NiPtAs4 (P21/c), Ge substituting for As (next to 1 As, 2 Ni and 1 Pt), 1 in 16; PBEsol; density of electronic states g(E) within roughly 0.4 eV on either side of the Fermi level 0.249 states/eV per atom
A15 Nb3Al, neutral Nb-site vacancy (V(Nb)), cell size N_atoms = 32; SCAN; density of electronic states g(E) within roughly 0.4 eV on either side of the Fermi level 1.078 states/eV per atom
Ti2Ta2NbVC6 (Amm2, no. 38), neutral C-site vacancy (v(C)) (site 3 of 6), cell size N_atoms = 24; PBEsol (remark: doubtful: it relaxed to a cell whose proportions differ from the given one's by over 8%); density of electronic states g(E) within roughly 0.4 eV on either side of the Fermi level 0.370 states/eV per atom
YAuCu4 (F-43m, no. 216), neutral Au on the Cu site (Au(Cu)), cell size N_atoms = 24; PBE; density of electronic states g(E) within roughly 0.4 eV on either side of the Fermi level 0.481 states/eV per atom
ZrTiSi2 (Pmn21, no. 31); PBE; density of electronic states g(E) within roughly 0.4 eV on either side of the Fermi level 0.366 states/eV per atom
Co3S4 (I41/amd, no. 141); PBEsol; density of electronic states g(E) within roughly 0.4 eV on either side of the Fermi level 0.595 states/eV per atom
Ni4AgCuSn2 (R-3m, no. 166), neutral Ni on the Cu site (Ni(Cu)), cell size N_atoms = 32; PBEsol; density of electronic states g(E) within roughly 0.4 eV on either side of the Fermi level 0.559 states/eV per atom
MoCoSi (F-43m), neutral H interstitial, 24-atom cell; PBE (remark: doubtful); density of electronic states g(E) within roughly 0.4 eV on either side of the Fermi level 0.897 states/eV per atom; degree of spin polarisation around EF 23.45 %; max. atomic spin moment ms 0.339 μB